{"formula": "MoTaN", "sg": "P4/nmm, #129", "case": "nitrogen-site arsenic, with 12.5% arsenic", "xc": "HSE", "electronic density of states near the Fermi level (within about 0.4 eV) [states/eV per atom]": 0.198}
{"formula": "Pd2Te3 (11-20) surface", "sg": "R-3m, #166", "case": "film thickness 8.1 Å", "xc": "optPBE-vdW", "work function [eV]": 4.8}
{"formula": "Al16Rh7Ti6", "sg": "Fm-3m, #225", "case": "rhodium-site cobalt (site 1 of 2), substituted fraction x = 1/7", "xc": "r²SCAN", "cell parameter a [Å]": 11.99, "mean distance between the dopant and its 8 nearest neighbours [Å]": 2.430, "per-atom volume change ΔV/V0 [%]": -1.335}
{"formula": "BiSbAs2", "sg": "Pm", "case": "neutral As vacancy (next to 2 Bi and 4 Sb), 32-atom cell", "xc": "r²SCAN", "electronic density of states near the Fermi level (within about 0.4 eV) [states/eV per atom]": 0.199}
{"formula": "BiPdSe", "sg": "P3m1, #156", "xc": "r2SCAN+SOC", "electronic density of states near the Fermi level (within about 0.4 eV) [states/eV per atom]": 0.448}
{"formula": "AgTi2", "sg": "I4/mmm, #139", "xc": "HSEsol", "electronic density of states near the Fermi level (within about 0.4 eV) [states/eV per atom]": 0.417}
{"formula": "PdFe7B4", "sg": "Amm2, #38", "case": "two widely spaced dopants", "xc": "HSE", "electronic density of states near the Fermi level (within about 0.4 eV) [states/eV per atom]": 0.301, "spin polarization near EF [%]": -20.96, "net spin magnetic moment per cell [μB]": 37.04, "largest atomic spin magnetic moment [μB]": 3.003}
{"formula": "NaBGeO4 (100) surface", "sg": "I-4, #82", "case": "film thickness 9.6 Å", "xc": "GGA-PBEsol", "IP [eV]": 6.4}
{"formula": "GaCo3", "sg": "Fm-3m, #225", "case": "cobalt-site nickel (next to 8 Co), substituted fraction x = 1/24", "xc": "r²SCAN", "cell parameter a [Å]": 5.668, "mean distance between the dopant and its 8 nearest neighbours [Å]": 2.467, "per-atom volume change ΔV/V0 [%]": -0.061}
{"formula": "ZrMo2Se4Te2", "sg": "Cm", "case": "sheet, 1 layer", "xc": "HSEsol", "remark": "doubtful", "electron affinity [eV]": 4.9}
{"formula": "CoSrSi (100) surface", "sg": "P4/nmm, #129", "case": "film thickness 5.8 Å", "xc": "GGA-PBEsol", "electronic density of states near the Fermi level (within about 0.2 eV) [states/eV per atom]": 0.777}
{"formula": "PtPdAgB", "sg": "R3m", "xc": "HSE", "electronic density of states near the Fermi level (within about 0.4 eV) [states/eV per atom]": 0.188}
{"formula": "Nb4N5", "sg": "I4/m, #87", "case": "nitrogen-site carbon (5-fold site), substituted fraction x = 1/20", "xc": "WC", "remark": "doubtful: it includes the strain energy of another functional's geometry", "energy of substitution [eV]": 2.3}
{"formula": "TaCs2ClBr5", "sg": "I4mm, #107", "xc": "r2SCAN+D3(BJ)-ATM", "electronic density of states near the Fermi level (within about 0.4 eV) [states/eV per atom]": 0.781}
{"formula": "AlWMo2Nb2", "sg": "Cm, #8", "xc": "HSE", "enthalpy of formation [eV per atom]": -0.1}
{"formula": "Ru3V2Ge2 (11-20) surface", "sg": "R3m, #160", "case": "film thickness 10.4 Å", "xc": "r²SCAN", "average nearest-neighbor distance [Å]": 2.459, "z_max − z_min of the slab's atomic positions [Å]": 8.652, "smallest interatomic separation [Å]": 2.391}